Calculated properties

r²SCAN+rVV10 gives Be2GeSiP4 (I-4, No. 82) an elongation of the crystal's equilibrium form of 1.07, a Wulff shape flatness of 1, a percentage area of the main crystallographic form in the equilibrium habit of 37 %, an area-averaged γ of the equilibrium crystal shape (ECS) of 1.39 J/m2, a 5 nm particle formation energy of -0.213 eV per atom and a particle sphericity from the Wulff construction of 0.96.
r²SCAN+rVV10 predicts that Zr6TaIn3C6Bi2 (P3m1, No. 156) has an elongation of the crystal's equilibrium form of 1, a percentage area of the main crystallographic form in the equilibrium habit of 81 % and an area-averaged γ of the equilibrium crystal shape (ECS) of 0.54 J/m2.